Calculated properties

Q: What does r²SCAN+U give for szomolnokite (FeSO4·H2O) (C2/c)?
A: The V$_{zz}$(Fe) is 17.8 ×10²¹ V/m², the quadrupole asymmetry parameter for iron is 0.17, the V$_{zz}$(H) is 3.35 ×10²¹ V/m², the quadrupole asymmetry parameter for hydrogen is 0.07, the abs(C$_Q$) for H is 0.231 MHz and the frequency of the uppermost H NQR line is 0.178 MHz.

Q: What does r²SCAN+U give for Cu$_2$NiF$_8$ (P2$_1$/c)?
A: The V$_{zz}$(Cu) is -25.5 ×10²¹ V/m², the quadrupole asymmetry parameter for copper is 0.05, the abs(C$_Q$) for Cu is 136 MHz, the frequency of the uppermost Cu NQR line is 67.9 MHz, the V$_{zz}$(Ni) is -2.48 ×10²¹ V/m² and the quadrupole asymmetry parameter for nickel is 0.21.

Q: What does r²SCAN give for Na$_6$UO$_6$ (R$\bar{3}$)?
A: The V$_{zz}$(O) is -1.21 ×10²¹ V/m², the quadrupole asymmetry parameter for oxygen is 0.95, the abs(C$_Q$) for O is 0.752 MHz and the frequency of the uppermost O NQR line is 0.201 MHz.

Task: estimate the r²SCAN+rVV10 result for CuAsSe$_2$ (Pnma).
Answer: V$_{zz}$(Cu) -1.01 ×10²¹ V/m², quadrupole asymmetry parameter for copper 0.25, abs(C$_Q$) for Cu 5.36 MHz, frequency of the uppermost Cu NQR line 2.71 MHz, V$_{zz}$(As) -14.6 ×10²¹ V/m² and quadrupole asymmetry parameter for arsenic 0.04

Task: estimate the r²SCAN+rVV10 result for AgHgS (C2/m).
Answer: V$_{zz}$(Ag) -21.1 ×10²¹ V/m², quadrupole asymmetry parameter for silver 0.07, V$_{zz}$(S) 5.70 ×10²¹ V/m², quadrupole asymmetry parameter for sulfur 0.38, abs(C$_Q$) for S 9.57 MHz and frequency of the uppermost S NQR line 4.90 MHz

Task: estimate the r²SCAN result for Sc$_2$TiZnC (P4/mmm).
Answer: V$_{zz}$(Sc) -9.15 ×10²¹ V/m², quadrupole asymmetry parameter for scandium 0.10, abs(C$_Q$) for Sc 48.6 MHz, frequency of the uppermost Sc NQR line 10.4 MHz, V$_{zz}$(Ti) -15.7 ×10²¹ V/m² and quadrupole asymmetry parameter for titanium 0.00

Task: estimate the r²SCAN result for dirubidium molybdate (C2/m).
Answer: V$_{zz}$(Mo) -2.64 ×10²¹ V/m², quadrupole asymmetry parameter for molybdenum 0.56, abs(C$_Q$) for Mo 1.41 MHz and frequency of the uppermost Mo NQR line 0.400 MHz

Q: What does r²SCAN give for Sc3RuPd2Ga3 (P-62m)?
A: The V$_{zz}$(Sc) is 0.75 ×10²¹ V/m², the quadrupole asymmetry parameter for scandium is 0.86, the abs(C$_Q$) for Sc is 4.01 MHz, the frequency of the uppermost Sc NQR line is 0.790 MHz, the V$_{zz}$(Ru) is 9.95 ×10²¹ V/m² and the quadrupole asymmetry parameter for ruthenium is 0.00.

Q: What does r²SCAN+rVV10 give for La8Sb5As (I-4)?
A: The V$_{zz}$(As) is 7.06 ×10²¹ V/m², the quadrupole asymmetry parameter for arsenic is 0.00, the abs(C$_Q$) for As is 53.1 MHz and the frequency of the uppermost As NQR line is 26.6 MHz.

Task: estimate the r²SCAN+U result for MnTaVO$_6$ (P$\bar{3}$1c).
Answer: V$_{zz}$(O) 3.32 ×10²¹ V/m², quadrupole asymmetry parameter for oxygen 0.45, abs(C$_Q$) for O 2.05 MHz and frequency of the uppermost O NQR line 0.594 MHz

Task: estimate the r²SCAN result for TiPd$_5$Ag$_2$ (I4/mmm).
Answer: V$_{zz}$(Ti) -0.69 ×10²¹ V/m², quadrupole asymmetry parameter for titanium 0.00, abs(C$_Q$) for Ti 4.09 MHz, frequency of the uppermost Ti NQR line 0.877 MHz, V$_{zz}$(Ag) -0.49 ×10²¹ V/m² and quadrupole asymmetry parameter for silver 0.00

Task: estimate the r²SCAN result for Sc2MgAg2 (P4/mbm).
Answer: V$_{zz}$(Sc) 1.89 ×10²¹ V/m², quadrupole asymmetry parameter for scandium 0.44, abs(C$_Q$) for Sc 10.1 MHz, frequency of the uppermost Sc NQR line 2.11 MHz, V$_{zz}$(Mg) 1.60 ×10²¹ V/m² and quadrupole asymmetry parameter for magnesium 0.00

Q: What does r²SCAN give for Zn$_3$Ga$_6$Sn (Cmc2$_1$)?
A: The V$_{zz}$(Sn) is -10.8 ×10²¹ V/m² and the quadrupole asymmetry parameter for tin is 0.75.

Q: What does r²SCAN give for marcasite-type copper diselenide?
A: The V$_{zz}$(Cu) is -1.21 ×10²¹ V/m², the quadrupole asymmetry parameter for copper is 0.05, the abs(C$_Q$) for Cu is 6.43 MHz, the frequency of the uppermost Cu NQR line is 3.22 MHz, the V$_{zz}$(Se) is 38.5 ×10²¹ V/m² and the quadrupole asymmetry parameter for selenium is 0.18.

Q: What does r²SCAN give for ZrTi$_3$As$_2$ (I4mm)?
A: The V$_{zz}$(Zr) is -6.80 ×10²¹ V/m², the quadrupole asymmetry parameter for zirconium is 0.00, the abs(C$_Q$) for Zr is 28.9 MHz and the frequency of the uppermost Zr NQR line is 8.68 MHz.

Task: estimate the r²SCAN result for Hf$_2$V$_3$Ga$_4$ (P2$_1$/c).
Answer: V$_{zz}$(Hf) -6.00 ×10²¹ V/m², quadrupole asymmetry parameter for hafnium 0.60, abs(C$_Q$) for Hf 489 MHz and frequency of the uppermost Hf NQR line 101 MHz

Task: estimate the r²SCAN+rVV10 result for K2RbTe3 (No. 63).
Answer: V$_{zz}$(Rb) 1.61 ×10²¹ V/m², quadrupole asymmetry parameter for rubidium 0.53, abs(C$_Q$) for Rb 5.19 MHz, frequency of the uppermost Rb NQR line 2.71 MHz, V$_{zz}$(K) 1.26 ×10²¹ V/m² and quadrupole asymmetry parameter for potassium 0.91

Q: What does r²SCAN+rVV10 give for C$_{12}$H$_{14}$Br$_2$CdN$_2$ (P2$_1$/c)?
A: The V$_{zz}$(N) is -7.05 ×10²¹ V/m², the quadrupole asymmetry parameter for nitrogen is 0.25, the abs(C$_Q$) for N is 3.48 MHz, the frequency of the uppermost N NQR line is 2.83 MHz, the V$_{zz}$(Cd) is -6.51 ×10²¹ V/m² and the quadrupole asymmetry parameter for cadmium is 0.32.

Task: estimate the r²SCAN result for MgIn$_4$Ga (Pmmm).
Answer: V$_{zz}$(Mg) -0.37 ×10²¹ V/m², quadrupole asymmetry parameter for magnesium 0.90, abs(C$_Q$) for Mg 1.76 MHz, frequency of the uppermost Mg NQR line 0.473 MHz, V$_{zz}$(Ga) -2.17 ×10²¹ V/m² and quadrupole asymmetry parameter for gallium 0.46

Q: What does r²SCAN give for La2Mg3Zn3Ge3 (P-62m)?
A: The V$_{zz}$(Ge) is -5.59 ×10²¹ V/m², the quadrupole asymmetry parameter for germanium is 0.07, the abs(C$_Q$) for Ge is 26.5 MHz and the frequency of the uppermost Ge NQR line is 4.41 MHz.

Q: What does r²SCAN give for CeCoC$_2$ (Cc)?
A: The V$_{zz}$(Co) is 3.41 ×10²¹ V/m², the quadrupole asymmetry parameter for cobalt is 0.97, the abs(C$_Q$) for Co is 34.6 MHz and the frequency of the uppermost Co NQR line is 6.67 MHz.

Q: What does r²SCAN+rVV10 give for mercuric peroxide (C2/m)?
A: The V$_{zz}$(O) is 26.2 ×10²¹ V/m², the quadrupole asymmetry parameter for oxygen is 0.68, the abs(C$_Q$) for O is 16.2 MHz and the frequency of the uppermost O NQR line is 4.53 MHz.

Task: estimate the r²SCAN+rVV10 result for CeMo2O8 (P-3m1).
Answer: V$_{zz}$(Ce) 13.6 ×10²¹ V/m², quadrupole asymmetry parameter for cerium 0.00, V$_{zz}$(Mo) 5.00 ×10²¹ V/m², quadrupole asymmetry parameter for molybdenum 0.00, abs(C$_Q$) for Mo 2.66 MHz and frequency of the uppermost Mo NQR line 0.797 MHz

Task: estimate the r²SCAN+rVV10 result for BiPd$_2$Te$_2$ (P6$_3$/mmc).
Answer: V$_{zz}$(Bi) 38.4 ×10²¹ V/m², quadrupole asymmetry parameter for bismuth 0.00, abs(C$_Q$) for Bi 392 MHz, frequency of the uppermost Bi NQR line 65.4 MHz, V$_{zz}$(Pd) 0.72 ×10²¹ V/m² and quadrupole asymmetry parameter for palladium 0.00

Q: What does r²SCAN give for CaYPt$_2$In$_4$ (Amm2)?
A: The V$_{zz}$(Ca) is 3.03 ×10²¹ V/m², the quadrupole asymmetry parameter for calcium is 0.93, the abs(C$_Q$) for Ca is 2.99 MHz, the frequency of the uppermost Ca NQR line is 0.581 MHz, the V$_{zz}$(Y) is 8.92 ×10²¹ V/m² and the quadrupole asymmetry parameter for yttrium is 0.86.

Task: estimate the r²SCAN result for La$_3$Pd$_4$Al$_4$ (Immm).
Answer: V$_{zz}$(Al) 1.21 ×10²¹ V/m², quadrupole asymmetry parameter for aluminum 0.85, abs(C$_Q$) for Al 4.29 MHz and frequency of the uppermost Al NQR line 1.16 MHz

Task: estimate the r²SCAN+rVV10 result for La$_6$RuBr$_{10}$ (P$\bar{1}$).
Answer: V$_{zz}$(Ru) 33.9 ×10²¹ V/m², quadrupole asymmetry parameter for ruthenium 0.07, abs(C$_Q$) for Ru 377 MHz and frequency of the uppermost Ru NQR line 113 MHz

Task: estimate the r²SCAN+rVV10 result for NaSr$_2$SbBr$_8$ (P2/m).
Answer: V$_{zz}$(Na) -0.65 ×10²¹ V/m², quadrupole asymmetry parameter for sodium 0.78, abs(C$_Q$) for Na 1.65 MHz, frequency of the uppermost Na NQR line 0.902 MHz, V$_{zz}$(Sr) 1.63 ×10²¹ V/m² and quadrupole asymmetry parameter for strontium 0.72

Task: estimate the r²SCAN result for Cu$_4$MnS$_4$ (I$\bar{4}$2m).
Answer: V$_{zz}$(Mn) 0.65 ×10²¹ V/m², quadrupole asymmetry parameter for manganese 0.00, abs(C$_Q$) for Mn 5.21 MHz, frequency of the uppermost Mn NQR line 1.56 MHz, V$_{zz}$(S) 2.25 ×10²¹ V/m² and quadrupole asymmetry parameter for sulfur 0.35

Q: What does r²SCAN+rVV10 give for C9H11MnN9O2 (C2/c)?
A: The V$_{zz}$(Mn) is 1.54 ×10²¹ V/m², the quadrupole asymmetry parameter for manganese is 0.40, the abs(C$_Q$) for Mn is 12.3 MHz, the frequency of the uppermost Mn NQR line is 3.59 MHz, the V$_{zz}$(O) is 19.8 ×10²¹ V/m² and the quadrupole asymmetry parameter for oxygen is 0.69.

Q: What does r²SCAN give for LaPtAuAl$_5$ (Imm2)?
A: The V$_{zz}$(La) is 14.5 ×10²¹ V/m², the quadrupole asymmetry parameter for lanthanum is 0.05, the abs(C$_Q$) for La is 72.0 MHz and the frequency of the uppermost La NQR line is 15.4 MHz.

Task: estimate the r²SCAN result for Pd5HgAs (P4/mmm).
Answer: V$_{zz}$(As) -0.30 ×10²¹ V/m², quadrupole asymmetry parameter for arsenic 0.00, abs(C$_Q$) for As 2.29 MHz and frequency of the uppermost As NQR line 1.14 MHz